First-principles data

Formula; Space group; Functional; Result
calcite-type CNiO3; -; r2SCAN+U; "average on-site force constant of Ni 193 N/m; average on-site force constant of C 908 N/m; average on-site force constant of O 426 N/m"
cubic MoO2; Fm-3m; r2SCAN+U; "average on-site force constant of Mo 398 N/m; average on-site force constant of O 261 N/m"
rock-salt CdS; -; DFT-r2SCAN; "average on-site force constant of Cd 65 N/m; average on-site force constant of S 76 N/m"
trigonal CsO8S2Tl; P-3; DFT-r2SCAN; "average on-site force constant of Cs 30 N/m; average on-site force constant of Tl 221 N/m; average on-site force constant of S 1167 N/m; average on-site force constant of O 343 N/m"